r2SCAN gives Sc2Zr3Zn3 (space group Immm) a Sc 3d partial density of states at the Fermi level per eV per Sc atom of 0.64, a Zr 4d partial density of states at the Fermi level per eV per Zr atom of 1.11 and a Zn 3d partial density of states at the Fermi level per eV per Zn atom of 0.014.